With r2SCAN+D4, we obtain for CdSiP2 [I-42d] (remark: the highest of several in any direction) a longitudinal optical phonon frequency at the Γ point of 510 1/cm.